| crystal | space group | case | functional | result |
|---|---|---|---|---|
| cementite-type Ni3C | - | ε_[001] = +1.2%, uniaxial | r2SCAN | maximum first-shell Ni–neighbour separation r_max 1.974 Å; mean lateral strain ε_lat -0.416 % |
| Hf2Ni3Si4 | Cmce | - | r2SCAN | maximum first-shell Ni–neighbour separation r_max 2.800 Å |
| FeCoNi | Amm2 | - | PBEsol | maximum first-shell Ni–neighbour separation r_max 2.504 Å |
| Ru3Ni | Cmc2_1 | ε_[001] = -3%, uniaxial | PBE | maximum first-shell Ni–neighbour separation r_max 2.723 Å; mean lateral strain ε_lat 0.836 % |
| Ag3Cu2NiSn2 | Pm | (001) plane strained biaxially by +1.5% | PBEsol | maximum first-shell Ni–neighbour separation r_max 3.112 Å; out-of-plane strain normal to (001) -1.605 % |
| PdNi3Si4 | Pm | ε_[001] = +3.6%, uniaxial | r2SCAN | maximum first-shell Ni–neighbour separation r_max 2.832 Å; mean lateral strain ε_lat -1.210 % |
| PtNiCu2 | C2/m | external pressure of 3 GPa | PBE | maximum first-shell Ni–neighbour separation r_max 2.662 Å; (V − V0)/V0 -1.562 % |
| Fe2PtPdNi8 | P2/m | (001) plane strained biaxially by +3% | PBE | maximum first-shell Ni–neighbour separation r_max 2.779 Å; out-of-plane strain normal to (001) -2.116 % |
| MnP-type NiSi | Pnma | +1.6% biaxial strain in the (001) plane | PBE | maximum first-shell Ni–neighbour separation r_max 2.726 Å; out-of-plane strain normal to (001) -1.651 % |
| Li2NiW2O8 | P-1 | - | PBEsol | maximum first-shell Ni–neighbour separation r_max 2.118 Å |
| ordered NiGe0.25Si0.75 | Amm2 | - | r2SCAN | maximum first-shell Ni–neighbour separation r_max 2.970 Å |
| Pd3NiGe2Si2 | Pm | ε_[100] = -0.75%, uniaxial | PBE | maximum first-shell Ni–neighbour separation r_max 2.480 Å; mean lateral strain ε_lat 0.264 % |
| ordered PtNi3Ge0.5Si3.5 | Pm | external pressure of 10 GPa | PBE | maximum first-shell Ni–neighbour separation r_max 2.799 Å; (V − V0)/V0 -5.253 % |
| D0a TaNi3 | - | ε_[001] = -1.2%, uniaxial | PBEsol | maximum first-shell Ni–neighbour separation r_max 2.638 Å; mean lateral strain ε_lat 0.385 % |
| CoPt2Ni | Pmmm | (100) plane strained biaxially by +3% | PBEsol | maximum first-shell Ni–neighbour separation r_max 2.748 Å; out-of-plane strain normal to (100) -1.725 % |
| CaHfNi4Si4 | C2/m | ε_[100] = -1%, uniaxial | PBEsol | maximum first-shell Ni–neighbour separation r_max 2.320 Å; mean lateral strain ε_lat 0.384 % |